{"compound": "GaAl7N8", "space_group": "Cm", "system": "carbon-on-aluminum substitution, at the 4b lattice site of an ordered alloy, with 4 nitrogen neighbours averaging 1.89 Å from the site, atoms exchanged with the pure elemental phases", "method": "HSE", "remark": "not checked against measurements", "defect formation energy with E_F halfway between the VBM and CBM [eV]": 6.79, "most stable charge state with the Fermi level at midgap [e]": 1, "defect formation energy at the valence band maximum (q = +1) [eV]": 4.18, "defect formation energy at the valence band maximum (q = 0) [eV]": 7.94, "defect formation energy at the valence band maximum (q = -1) [eV]": 11.98}
{"compound": "single Cr atom on freestanding pristine monolayer 1H-TaS2", "method": "RPBE on rev-vdW-DF2 geometries", "remark": "not checked against measurements; assumes that the spin changes freely", "permeation barrier across the sheet, referenced to the landing site [eV]": 3.15}
{"compound": "α-cristobalite SiO2(101) with 4.9 Q3 silanols (single Si-OH) per nm²", "system": "reaction O-SiMe2(NMe2)* + MeOH → O-SiMe2(OMe)* + HNMe2 (co-reactant's ligand exchange; following O-H* + SiMe2(NMe2)2 → O-SiMe2(NMe2)* + HNMe2; the grafted Si is bonded to one O of the surface), surface supercell of 1.63 nm²", "method": "r2SCAN+rVV10", "remark": "this method missed its lab check on barriers; a higher saddle may lie on the way; the by-product is still bonded", "ΔE‡_rev (adsorbed products) [eV]": 0.11}
{"compound": "MeSH adsorbed on bare anatase TiO2(101)", "system": "molecularly adsorbed at 0.86 per nm²", "method": "RPBE-D3//r2SCAN+rVV10", "remark": "not checked against measurements", "binding energy to the surface (negative if bound) [eV]": -0.82}
{"compound": "ion-pair production in the gas phase (e + CF3CF2CH3 → CH3CFCF3⁺ + F⁻ + e)", "system": "parent molecule: 1,1,1,2,2-pentafluoropropane", "method": "ωB97M-V//ωB97X-D3(BJ)", "remark": "not checked against measurements", "thermochemical reaction threshold ΔE(0 K) [eV]": 10.20}
{"compound": "CH3NC(CH3)NCH adsorbed on Ru(10-15)", "method": "optB88-vdW//rev-vdW-DF2", "remark": "the same calculation in rev-vdW-DF2 missed its lab check", "ΔE_f (vs. CH4(g), NH3(g), H2(g)) [eV]": 2.96}
{"compound": "single Ag atom on freestanding h-BN monolayer with a 21.8° tilt grain boundary of pentagon-heptagon (5-7) pairs containing N-N bonds", "method": "RPBE on r2SCAN+rVV10 geometries", "remark": "not checked against measurements", "energy barrier for penetration through the sheet from above, measured from the landing site [eV]": 4.86, "energy barrier for penetration through the sheet from below, measured from the landing site [eV]": 4.86}
{"compound": "amorphous 1:3:6 indium-gallium-zinc oxide", "system": "O atom (bonded to 1 Ga and 4 Zn; 3.95 Å from the defect) at an O vacancy holding one H (charge +1; as H on metal; the missing O was bonded to 1 Ga and 3 Zn; nearest metals Zn at 1.8 Å, Zn at 1.9 Å, Zn at 2.3 Å, Ga at 2.8 Å and Zn at 3.3 Å)", "method": "r²SCAN", "remark": "such values missed their lab check; a learned potential made the glass", "nuclear quadrupole coupling constant C_Q of ¹⁷O [MHz]": -2.72, "EFG tensor asymmetry": 0.86}
{"compound": "α-GaN", "system": "antimony-on-nitrogen substitution, total magnetic moment 2 μB for q = +2 and 1 μB for q = +1", "method": "HISS + one-dimensional multiphonon theory with HSE06 coupling", "remark": "the spin is unsure; from an extrapolated curve; such values missed their lab check badly, and real capture can be far faster", "σ_p (direct multiphonon, 300 K, q = +1) [cm²]": 5.9e-17}
{"compound": "polar orthorhombic (Pca21) HfO2 with Sc on 12.5% of the cation sites and F on 6.25% of the anion sites", "system": "stress-free, one quasi-random Hf28Sc4O60F4 cell, single domain, axis 1 the long one and 3 along the polarization as counted from fluorite", "method": "DFT-LDA", "remark": "not checked against measurements", "e33 [C/m2]": -1.24, "e31 [C/m2]": -1.17, "e32 [C/m2]": -1.29, "e15 [C/m2]": -0.19, "e24 [C/m2]": 0.58}
{"compound": "gas-phase dissociation Ni(OMe)2⁺ → Ni(OMe) + OCH3⁺ (rearranged)", "method": "ωB97M-V//ωB97X-D3(BJ)", "remark": "not checked against measurements; a ground state's spin is unsure", "dissociation energy D_0 [eV]": 1.58}
{"compound": "gas-phase dissociative electron attachment e⁻ + Hf(NMe2)2(NEtMe) → Hf(NMe2)(NEtMe)⁻ + NMe2", "method": "PBE0-D3(BJ)//ωB97X-D3(BJ)", "remark": "not checked against measurements", "thermochemical reaction threshold ΔE(0 K) [eV]": 3.70}